First-principles data

Br6Cl2In2Mn (C2/m, No. 12) by r²SCAN+U+rVV10 => largest sphere-integrated spin magnetic moment 4.51 μB
Cr3Ti4(PO4)6 (P-1) by r²SCAN+U => largest sphere-integrated spin magnetic moment 3.18 μB
AgCoY (Cmcm, No. 63) by r²SCAN => largest sphere-integrated spin magnetic moment 1.53 μB
Ti3In (P21/m) by r²SCAN => largest sphere-integrated spin magnetic moment 0.89 μB
N3RuSr3 (Cmcm, No. 63) by r²SCAN => largest sphere-integrated spin magnetic moment 0.39 μB
Ba4InIrO8 (Cmmm, No. 65) by r²SCAN => largest sphere-integrated spin magnetic moment 0.83 μB
GaIr2Mn (P4/mmm, No. 123) by r²SCAN => largest sphere-integrated spin magnetic moment 3.75 μB
Ac2CaCoO6 (P2_1/c, No. 14) by r²SCAN+U => largest sphere-integrated spin magnetic moment 1.01 μB, stabilization energy of the best altermagnetic state over the best competing magnetic state -0.4 meV per magnetic atom